DFT results

ZrS2 (100) [P21/m] (14.4 Å thick) was studied in r2SCAN+rVV10, where its surface energy equals 0.41 J/m2.
SnGaCu2La (100) [P4/nmm] (4.4 Å thick) was studied in PBEsol, where its density of states within about 0.2 eV of the Fermi level equals 0.824 states/eV per atom.
Within HSE06, PdHfSi (010) [P21/m] (5.8 Å thick) is found to have a calculated band gap of 0.00 eV.
Within HSE06, Sb on the Se site (SbSe) (site 1 of 3) in ZnBe2Se3 [Cc] (substituted fraction x = 1/18) is found to have a calculated widest gap near the Fermi level of 2.039 eV, a calculated gap between filled and empty levels of 0.743 eV, a net spin moment of the cell of 1 μB and a largest spin moment on one atom of 0.398 μB.
Ti4Mn4VFe3Al4 [P-43m] was studied in PBEsol+DMFT, where its calculated band gap equals 0.00 eV.
A neutral Se vacancy (VSe) in YSeF [Pnma] (24-atom cell, μ_i = μ_i(pure element)) was studied in MACE-MPA-0+D3(BJ) (machine-learned potential), where its defect formation energy equals 4.35 eV.
Within HSE06, In2Cu2Sb (100) [C2/m] (17.2 Å thick) is found to have a calculated band gap of 0.00 eV.
NiCsAs [P-1] was studied in HSE06, where its calculated band gap equals 0.00 eV.